Simulation summary

Pb4SSe2Te (P4/mmm), (110) surface, 9.2 Å film / HSE / mean nearest-neighbour distance 2.983 Å / z_max − z_min of the slab's atomic positions 6.465 Å / shortest interatomic contact 2.839 Å
(010) ordered Hf₀.₂Ti₀.₈N surface (Immm, orthorhombic), 8.6 Å film / r²SCAN / mean nearest-neighbour distance 2.080 Å / z_max − z_min of the slab's atomic positions 6.625 Å / shortest interatomic contact 1.991 Å
Ca4PtAu, (001) film, about 11 Å thick (on the ordered crystal's own axes), with Eu for the outermost Ca / GGA-PBEsol / mean nearest-neighbour distance 2.876 Å / thickness d from the bottommost to the topmost atom 9.575 Å / shortest interatomic distance between a substituted site and the remainder of the film 2.833 Å
YScPt (P-62m), (10-10) surface, 6.1 Å film / r²SCAN / mean nearest-neighbour distance 2.743 Å / z_max − z_min of the slab's atomic positions 4.928 Å / shortest interatomic contact 2.569 Å
Mn₄GeS₈, (001)-oriented slab, about 14 Å thick (on the ordered crystal's own axes), with Se for the outermost S / GGA-PBEsol / mean nearest-neighbour distance 2.232 Å / thickness d from the bottommost to the topmost atom 12.38 Å / shortest interatomic distance between a substituted site and the remainder of the film 2.295 Å
ordered In₀.₅Ga₀.₅P₀.₇₅As₀.₂₅, (112̄0)-oriented slab, about 10 Å thick (on the ordered crystal's own axes), with N for the outermost As / GGA-PBEsol / mean nearest-neighbour distance 2.331 Å / thickness d from the bottommost to the topmost atom 8.760 Å / shortest interatomic distance between a substituted site and the remainder of the film 1.853 Å
(112̄0) Ba₆IrPt surface (R3̄, rhombohedral), 11.4 Å film / r²SCAN / mean nearest-neighbour distance 2.983 Å / z_max − z_min of the slab's atomic positions 10.36 Å / shortest interatomic contact 2.771 Å
CuGaTe₂ (copper gallium telluride) (P3m1, trigonal), (112̄0)-oriented surface, 8.5 Å film / r²SCAN / mean nearest-neighbour distance 2.550 Å / z_max − z_min of the slab's atomic positions 7.168 Å / shortest interatomic contact 2.491 Å